Calculated properties

trigonal indium scandium manganese oxide (InScMn2O6) (P-3m1), ferromagnetic order by DFT-LDA => magnetic moment 0.7 μB/atom